DFT (r2SCAN) gives Pr<sub>2</sub>NBi (P4/nmm) a density of states within about 0.2 eV of the Fermi level of 1.591 states/eV per atom, a spin polarisation near the Fermi level of 98.28 % and a largest spin moment on one atom of 1.969 μB.
DFT (r2SCAN) predicts that the (101) surface of Ti3Cu2Ga (P4/mmm) (10.8 Å film) has a density of states within about 0.2 eV of the Fermi level of 1.248 states/eV per atom.
PBE0 predicts that Mg<sub>6</sub>GeO<sub>8</sub> (Fm-3m) has a theoretical band gap of 6.81 eV.
SOGGA gives a (110)-oriented surface of Nb<sub>4</sub>Mo<sub>3</sub>Cr (P4/mmm) (6.7 Å thick film) a work function of 4.62 eV.
hybrid DFT (HSE06) gives Cu substituting for Ag in AgGa2Se4 (P-42m) (1 in 4) a density of states within about 0.4 eV of the Fermi level of 0.380 states/eV per atom.
PET-MAD-S 1.6 (machine-learned potential) predicts that Ir<sub>2</sub>AuZn<sub>3</sub> (P4/mmm) has a lowest optical phonon at the zone centre (negative if imaginary) of 75.77 cm⁻¹.
hybrid DFT (HSE06) gives KBiTe<sub>2</sub> (R-3m) a theoretical smallest direct gap of 1.861 eV.
mBEEF gives a N substitutional on O in RaPdO<sub>2</sub> (Cmcm) (1 of 16 replaced) a net spin moment of the cell of 1.001 μB and a largest spin moment on one atom of 0.500 μB.
HSEsol predicts that a (100)-oriented surface of NbFeNi<sub>2</sub> (I4/mmm) (3.6 Å thick film) has a density of states within about 0.2 eV of the Fermi level of 0.349 states/eV per atom, a spin polarisation near the Fermi level of -33.97 % and a largest spin moment on one atom of 3.052 μB.
HISS predicts that a Ga substitutional on In (next to 2 N and 2 P) in In<sub>3</sub>NP<sub>2</sub> (I-4m2) (1 of 15 replaced) has a theoretical widest gap near the Fermi level of 0.772 eV and a theoretical gap between filled and empty levels of 0.772 eV.
DFT (PBEsol) predicts that a (001)-oriented surface of CsBH<sub>4</sub> (F-43m) (10.8 Å thick film) has an ionization energy of 6.38 eV.
DFT (r2SCAN) predicts that a (101)-oriented surface of Ta<sub>2</sub>Pt (I4/mcm) (12.0 Å thick film) has a work function of 4.53 eV.